Simulation summary

Ruddlesden-Popper Sr2TiO4 with 1 Ba for Sr in 4 formula units, stress-free, space group P4mm, the ideal Ruddlesden-Popper cell's axes a ≤ b by r²SCAN+rVV10 (remark: this method missed its lab check) => soft-mode frequency ω_s in the a direction 121 cm^-1, soft-mode wavenumber along b 121 cm^-1, soft phonon frequency for polarization along c 215 cm^-1, ratio of the soft-mode dielectric strength to the ionic permittivity along a 0.18, fractional soft-mode contribution to ε_ion along b 0.18, fraction of the c-axis ionic permittivity due to the soft mode 0.32
rutile TiO2, (001) film clamped to the lattice of SnO2, space group I-4, the ideal rutile cell's axes a ≤ b by r²SCAN+rVV10 (remark: this method missed its lab check; r2SCAN+rVV10 missed a lab check of how strain shifts anatase's soft mode; undoped rutile TiO2 comes out much too soft) => soft-mode frequency ω_s in the a direction 116 cm^-1, soft-mode wavenumber along b 116 cm^-1, soft phonon frequency for polarization along c 156 cm^-1, ratio of the soft-mode dielectric strength to the ionic permittivity along a 0.56, fractional soft-mode contribution to ε_ion along b 0.56, fraction of the c-axis ionic permittivity due to the soft mode 0.86
4-formula-unit SrTiO3 perovskite supercell with 1 La substituted for Sr and 1 Al for Ti, lowest arrangement found, (110) film at -2% biaxial strain, space group Pm, pseudocubic axes a ≤ b by LDA (remark: the same calculation in r2SCAN+rVV10 missed its lab check; for one orientation of the dopants; the cell is polar, so this may be a frozen ferroelectric's response; r2SCAN+rVV10 missed a lab check of how strain shifts anatase's soft mode; omits the quantum motion that keeps real SrTiO3 non-polar) => soft-mode frequency ω_s in the a direction 149 cm^-1, soft-mode wavenumber along b 149 cm^-1, soft phonon frequency for polarization along c 176 cm^-1, ratio of the soft-mode dielectric strength to the ionic permittivity along a 0.15, fractional soft-mode contribution to ε_ion along b 0.15, fraction of the c-axis ionic permittivity due to the soft mode 0.29
anatase-based superlattice with TiO2 and SnO2 layers parallel to the (100) plane, 1 and 1 cation planes in turn, stress-free, space group Pmma, the ideal anatase cell's axes by r²SCAN+rVV10 (remark: this method missed its lab check) => soft-mode frequency ω_s in the a direction 115 cm^-1, soft-mode wavenumber along b 42 cm^-1, soft phonon frequency for polarization along c 404 cm^-1, ratio of the soft-mode dielectric strength to the ionic permittivity along a 0.70, fractional soft-mode contribution to ε_ion along b 0.46, fraction of the c-axis ionic permittivity due to the soft mode 0.92
rutile TiO2 with 1 Be_Ti and 1 V_O per 12-f.u. cell, lowest-energy configuration found, relaxed to zero stress, space group P1, parent rutile axes with a ≤ b by LDA (remark: the same calculation in r2SCAN+rVV10 missed its lab check; the cell is polar, so this may be a frozen ferroelectric's response; undoped rutile TiO2 comes out much too soft) => soft-mode frequency ω_s in the a direction 190 cm^-1, soft-mode wavenumber along b 93 cm^-1, soft phonon frequency for polarization along c 56 cm^-1, ratio of the soft-mode dielectric strength to the ionic permittivity along a 0.10, fractional soft-mode contribution to ε_ion along b 0.14, fraction of the c-axis ionic permittivity due to the soft mode 0.11
rutile phase of TiO2, (001)-oriented film at 50% of the full misfit strain on RhO2, P42/mnm symmetry, axes of the ideal rutile cell, a ≤ b by r²SCAN+rVV10 (remark: this method missed its lab check; r2SCAN+rVV10 missed a lab check of how strain shifts anatase's soft mode; undoped rutile TiO2 comes out much too soft) => soft-mode frequency ω_s in the a direction 135 cm^-1, soft-mode wavenumber along b 135 cm^-1, soft phonon frequency for polarization along c 128 cm^-1, ratio of the soft-mode dielectric strength to the ionic permittivity along a 0.97, fractional soft-mode contribution to ε_ion along b 0.97, fraction of the c-axis ionic permittivity due to the soft mode 1
perovskite-type SrZrO3, (111) film at 0% biaxial strain, space group Pnma, pseudocubic axes a ≤ b ≤ c by PBEsol (remark: the same calculation in r2SCAN+rVV10 missed its lab check; r2SCAN+rVV10 missed a lab check of how strain shifts anatase's soft mode) => soft-mode frequency ω_s in the a direction 112 cm^-1, soft-mode wavenumber along b 141 cm^-1, soft phonon frequency for polarization along c 141 cm^-1, ratio of the soft-mode dielectric strength to the ionic permittivity along a 0.35, fractional soft-mode contribution to ε_ion along b 0.16, fraction of the c-axis ionic permittivity due to the soft mode 0.16
(001) superlattice composed of the perovskites SrTiO3 and BaZrO3, 2 and 2 cation planes in turn, stress-free, space group Pc, pseudocubic axes a ≤ b by LDA (remark: the same calculation in r2SCAN+rVV10 missed its lab check; the cell is polar, so this may be a frozen ferroelectric's response; omits the quantum motion that keeps real SrTiO3 non-polar) => soft-mode frequency ω_s in the a direction 144 cm^-1, soft-mode wavenumber along b 144 cm^-1, soft phonon frequency for polarization along c 186 cm^-1, ratio of the soft-mode dielectric strength to the ionic permittivity along a 0.08, fractional soft-mode contribution to ε_ion along b 0.08, fraction of the c-axis ionic permittivity due to the soft mode 0.31